Calculated properties

Calculations on monoclinic (P21/c) ZrO2 with La on 6.25% of the cation sites and Nb on 6.25% of the cation sites (stress-free, one quasi-random Zr28La2Nb2O64 cell) with DFT (r2SCAN) (remark: not checked against measurements) yield an average high-frequency dielectric constant ε_∞ of 4.92.
Calculations on polar orthorhombic (Pca21) HfO2 with Ta on 6.25% of the cation sites and N on 3.12% of the anion sites (stress-free, Hf30Ta2O62N2 SQS supercell, one configuration) with DFT (LDA) (remark: not checked against measurements) yield an average high-frequency dielectric constant ε_∞ of 5.35.
With r2SCAN+rVV10, we obtain for P42/nmc tetragonal HfO2 containing 6.25% lanthanum and 6.25% tantalum on the metal sites (stress-free, Hf28La2Ta2O64 SQS supercell, one configuration) (remark: not checked against measurements; the tetragonal cell is distorted, and is tetragonal only on average) an average high-frequency dielectric constant ε_∞ of 4.78.
With DFT (r2SCAN), we obtain for tetragonal (P42/nmc) HfO2 with Dy on 6.25% of the cation sites and compensating vacancies on 1.56% of the O sites (stress-free, one quasi-random Hf30Dy2O63 cell) (remark: not checked against measurements; the tetragonal cell is distorted, and is tetragonal only on average; the atoms moved further after the cell was relaxed, which leaves some stress) an average high-frequency dielectric constant ε_∞ of 4.65.
With DFT (PBEsol), we obtain for Pca2₁ Hf0.25Zr0.75O2 with 6.25% Ge on the cation sites (stress-free, Zr23Hf7Ge2O64 SQS supercell, one configuration) (remark: not checked against measurements) an average high-frequency dielectric constant ε_∞ of 5.38.
Calculations on tetragonal P42/nmc HfO2 with Gd substituting 6.25% of the cation sites and charge-compensating vacancies on 1.56% of the O sites (Hf30Gd2O63 SQS supercell, one configuration, matched to the polar phase's (111) plane at -2% biaxial strain, own lowest-energy orientation) with DFT (LDA) (remark: not checked against measurements; the tetragonal cell is distorted, and is tetragonal only on average) yield an average high-frequency dielectric constant ε_∞ of 5.08.
Calculations on monoclinic P21/c HfO2 with 12.5% cation-site B doping and 3.12% of O sites vacant for charge compensation (stress-free, Hf28B4O62 SQS supercell, one configuration) with r2SCAN+rVV10 (remark: not checked against measurements) yield an average high-frequency dielectric constant ε_∞ of 4.28.
With DFT (PBEsol), we obtain for tetragonal P42/nmc Hf0.5Zr0.5O2 with Ca substituting 9.38% of the cation sites and charge-compensating vacancies on 4.69% of the O sites (stress-free, Zr15Hf14Ca3O61 SQS supercell, one configuration) (remark: not checked against measurements; the tetragonal cell is distorted, and is tetragonal only on average; nearer to cubic than to tetragonal) an average high-frequency dielectric constant ε_∞ of 5.14.
With DFT (LDA), we obtain for Pca21-phase HfO2 in which Ce fills adjacent cation planes normal to a in turn, on 12.5% of the cation sites (fully relaxed Hf28Ce4O64 supercell) (remark: not checked against measurements) an average high-frequency dielectric constant ε_∞ of 5.53.
With DFT (PBEsol), we obtain for monoclinic P21/c Hf0.5Zr0.5O2 with 18.8% cation-site In doping and 4.69% of O sites vacant for charge compensation (stress-free, Hf13Zr13In6O61 SQS supercell, one configuration) (remark: not checked against measurements) an average high-frequency dielectric constant ε_∞ of 4.97.
With r2SCAN+rVV10, we obtain for monoclinic (P21/c) ZrO2 with Ti on 18.8% of the cation sites (stress-free, one quasi-random Zr26Ti6O64 cell) (remark: not checked against measurements) an average high-frequency dielectric constant ε_∞ of 5.18.
Calculations on Y,Gd-codoped t-HfO2 (P42/nmc) with 6.25% Y and 6.25% Gd on the cation sublattice and 3.12% of O sites vacant for charge compensation (stress-free, Hf28Y2Gd2O62 SQS supercell, one configuration) with r2SCAN+rVV10 (remark: not checked against measurements; the tetragonal cell is distorted, and is tetragonal only on average) yield an average high-frequency dielectric constant ε_∞ of 4.65.
With DFT (LDA), we obtain for monoclinic P21/c Hf0.25Zr0.75O2 with 3.12% cation-site Ca doping and 1.56% of O sites vacant for charge compensation (stress-free, Zr24Hf7CaO63 SQS supercell, one configuration) (remark: not checked against measurements) an average high-frequency dielectric constant ε_∞ of 5.15.
Calculations on the P21/c monoclinic phase of ZrO2 with Lu dopants on 12.5% of cation sites and Ta co-dopants on 12.5% (stress-free, Zr24Lu4Ta4O64 SQS supercell, one configuration) with hybrid DFT (HSE06) (remark: not checked against measurements) yield an average high-frequency dielectric constant ε_∞ of 4.50.
With hybrid DFT (HSE06), we obtain for tetragonal (P42/nmc) Hf0.5Zr0.5O2 with Y on 6.25% of the cation sites, compensating vacancies on 1.56% of the O sites and uncompensated vacancies on 3.12% of the O sites (stress-free, one quasi-random Hf15Zr15Y2O61 cell) (remark: not checked against measurements) an average high-frequency dielectric constant ε_∞ of 4.84.
Calculations on tetragonal P42/nmc ZrO2 with Al substituting 6.25% of the cation sites and charge-compensating vacancies on 1.56% of the O sites (Zr30Al2O63 SQS supercell, one configuration, matched to the polar phase's (001) plane at -1% biaxial strain, own lowest-energy orientation) with DFT (LDA) (remark: not checked against measurements) yield an average high-frequency dielectric constant ε_∞ of 5.42.